Simulation summary

| crystal | case | method | remark | mean energy of reaction per molecule [eV] | reaction energy of putting back the most weakly held molecule [eV] |
|---|---|---|---|---|---|
| amorphous Si3N4, surface groups: 4.3 NH2/nm² + 4.3 NH/nm² | full inhibitor layer of trichloro(propyl)silane (bound by Si(nPr)Cl3 + H* → SiC3H7Cl2* + HCl), 1.16 nm² slab cell, inhibitor loading 2.6 molecules/nm² | r²SCAN+rVV10 | this method missed its lab check on layers' densities and losses; one patch of a glass that a learned potential made; sensitive to the site; the slab has a lower form | -0.23 | -0.04 |